Computed values

At the LAK on r²SCAN geometries level, an O atom (bonded to 2 In and 1 Ga; 3.69 Å from the defect) at an O vacancy holding one H (charge -1; as H on metal; the missing O was bonded to 2 Ga and 1 Zn; nearest metals Ga at 1.4 Å, Ga at 1.4 Å, Zn at 1.9 Å, Ga at 3.8 Å and In at 3.8 Å) in amorphous InGaZnO4 with a low mass density of 5.24 g cm⁻³ (remark: such values missed their lab check; a learned potential made the glass; metals trap two of the electrons, and in HSE06 such forms are almost never as stable as charge +1) shows a quadrupole coupling C_Q of ¹⁷O of 4.78 MHz.
According to HSE06 on r²SCAN geometries, an O atom (bonded to 1 In, 1 Ga and 1 Zn; 3.38 Å from the defect) at an O vacancy (charge 0; the missing O was bonded to 1 In and 3 Zn; nearest metals In at 1.2 Å, Zn at 2.0 Å, Zn at 2.4 Å, Zn at 2.8 Å and Zn at 3.3 Å) in amorphous In-Ga-Zn oxide (In:Ga:Zn = 3:1:1) (remark: such values missed their lab check; a learned potential made the glass) has a quadrupole coupling C_Q of ¹⁷O of 4.62 MHz.
At the LAK on r²SCAN geometries level, an O atom (bonded to 2 In and 2 Zn; 3.56 Å from the defect) at interstitial H (charge -1; as H on metal; nearest metals Zn at 1.7 Å, In at 1.9 Å, Ga at 2.9 Å, Zn at 3.4 Å and Zn at 3.5 Å) in amorphous oxide with a metal composition of In:Ga:Zn = 1:1:2 (remark: such values missed their lab check; a learned potential made the glass; usually not the lowest form at this charge) shows a quadrupole coupling C_Q of ¹⁷O of 1.53 MHz.
According to LAK on r²SCAN geometries, an O atom (bonded to 3 In and 1 Zn at 2.01 to 2.24 Å) in amorphous oxide with a metal composition of In:Ga:Zn = 4:2:3 (sample 5, generated by quenching, no defect introduced) (remark: such values missed their lab check; a learned potential made the glass) has a quadrupole coupling C_Q of ¹⁷O of 1.81 MHz.